{"formula": "Sr3SiSe", "sg": "P3m1", "case": "at 1 GPa", "xc": "r2SCANh", "calculated direct band gap [eV]": 1.288}
{"formula": "GeSi2O6", "sg": "C2", "case": "+1% uniaxial strain along [001]", "xc": "DFT-PBEsol", "strain energy [meV atom⁻¹]": 0.328, "longitudinal stress in uniaxial tension (+) or compression (−) [GPa]": 0.869}
{"formula": "pyrite-type platinum diarsenide", "xc": "DFT-PBE", "polycrystalline longitudinal sound velocity [km/s]": 4.895, "v_t (polycrystal) [km/s]": 2.857, "elastic-constant Debye temperature T_D [K]": 355.4, "measured": "Debye temperature = 325 K (approximate)"}
{"formula": "TiV2TaO8", "sg": "Pm, no. 6", "xc": "DFT-PBE", "crystallographic density D_x [g/cm^3]": 5.811, "average nearest-neighbor distance ⟨d_NN⟩ [Å]": 1.935, "length of lattice vector a [Å]": 4.676, "cell parameter along the b axis [Å]": 2.986, "cell length c [Å]": 9.388, "angle β between the conventional lattice vectors a and c [degrees]": 91.00}
{"formula": "CoAg", "sg": "P-6m2", "xc": "DFT-PBEsol", "net magnetic moment μ [μB per atom]": 0.89}
{"formula": "PdNi", "sg": "Pmmn, no. 59", "case": "ferromagnetic (010) planes stacked antiferromagnetically", "xc": "DFT (LDA)", "max. atomic spin moment m_s [Bohr magnetons]": 0.000, "energy with respect to the ferromagnetically initialized state [meV per Ni atom]": 50.55}
{"formula": "CaSn", "sg": "Cmcm", "case": "on the lattice of CaAg", "xc": "DFT-r2SCAN", "remark": "doubtful", "mean Fermi speed [10⁵ m/s]": 4.619}
{"formula": "BaSrZr2O6", "sg": "Fm-3m", "xc": "MACE-MPA-0+D3(BJ) (machine-learned potential)", "remark": "without LO-TO splitting", "highest phonon wavenumber at q = 0 (without LO–TO splitting) [cm-1]": 801}
{"formula": "Pb6SSe3Te2", "sg": "Pm, no. 6", "xc": "DFT-PBE", "remark": "doubtful", "average electron effective mass [mₑ]": 0.13}
{"formula": "ZrSeTe", "case": "two-dimensional structure, constrained to the MoSeTe lattice", "xc": "WC", "density of states within about 0.2 eV of the Fermi energy [states/eV per atom]": 1.006}
{"formula": "SrFeCu9P4", "sg": "C2/m", "xc": "DFT-PBE", "net magnetic moment μ [μB per atom]": 0.09}
{"formula": "ZrSn3S8", "sg": "P-3m1, no. 164", "case": "constrained to the ZrSn3Se8 lattice", "xc": "DFT-HSE06", "calculated bandgap [eV]": 1.72}